Calculated properties

rhombohedral Sr₂P₂Se₆ (R3̄) / hybrid DFT (HSE06) / calculated band gap Eg 3.02 eV
tetragonal AgZn₂AlTe₄ (I4̄2m) / hybrid DFT (HSE06) / calculated band gap Eg 2.08 eV
monoclinic PNH₃F₅ (P2₁/c) / hybrid DFT (HSE06) / calculated band gap Eg 10.06 eV
C2H8Br2N2Zn (Ima2) / hybrid DFT (HSE06) / calculated band gap Eg 5.55 eV